La3Au4Ge4 [C2/m] by DFT (r2SCAN) => mean atoms-in-molecules (AIM) basin volume for La 22.6 Å³, mean atoms-in-molecules (AIM) basin volume for Au 24.8 Å³, mean atoms-in-molecules (AIM) basin volume for Ge 20.6 Å³
TiAu4Zn5 [P4/mmm] by DFT (r2SCAN) => mean atoms-in-molecules (AIM) basin volume for Ti 12.6 Å³, mean atoms-in-molecules (AIM) basin volume for Au 19.8 Å³, mean atoms-in-molecules (AIM) basin volume for Zn 12.9 Å³